Simulation summary

GGA-PBE gives neutral interstitial N in WC-type tantalum(III) nitride (simulation box of 36 atoms) an electronic DOS in a window of about ±0.4 eV centered on the Fermi energy of 0.108 states/eV per atom.
GGA-PBEsol gives Ge replacing Si (site 1 of 2) in PtPdSi2 (space group P2_1/m) ((010) biaxial strain ε_∥ = -3% (ordered-cell indexing), 12.5% Ge) an electronic DOS in a window of about ±0.4 eV centered on the Fermi energy of 0.236 states/eV per atom.